Calculated properties

Ta₂Cu₃O₈ (#2) by PBEsol (remark: not the ground state) => total magnetic moment per atom 0.22 μ_B/atom
IrBa₃NaO₆ (#167), V_Ba⁰, 44 atoms/cell by vdW-DF2 => mean density of states in a window of roughly ±0.4 eV centred on EF 0.355 states/eV per atom, DOS spin polarization near EF -59.41 %, net spin magnetic moment per cell 9.992 Bohr magnetons, highest spin moment of any atom 1.278 Bohr magnetons
Nb₂Te₃ (#12) by r²SCAN (remark: doubtful: it relaxed to a cell whose proportions differ from the given one's by over 8%) => mean density of states in a window of roughly ±0.2 eV centred on EF 0.439 states/eV per atom
MnTi₂Se₆ (#12), In_Ti, 1/6 substitution by LDA => mean density of states in a window of roughly ±0.4 eV centred on EF 0.372 states/eV per atom, DOS spin polarization near EF 10.99 %, net spin magnetic moment per cell 8.797 Bohr magnetons, highest spin moment of any atom 3.291 Bohr magnetons
Ca6TiO8 (Fm-3m), neutral O vacancy (5-fold site), 30-atom cell, from the pure elements by MACE-MPA-0 (machine-learned potential) => formation enthalpy 6.47 eV
RhIr₄La₂Ge₃ (#21), Ag_Ir (site 1 of 3), 1/12 substitution by MACE-MPA-0 (machine-learned potential) => substitution energy 1.28 eV
Cr₄WSc (#216), Cr_Sc⁰, 24-atom cell, μi = μi(pure element) by PET-OMat-S (machine-learned potential) => formation enthalpy 1.04 eV
Al4Co4Ni4Cu3Ag (Immm) by MACE-MPA-0 (machine-learned potential) => formation energy from the elements -0.20 eV/atom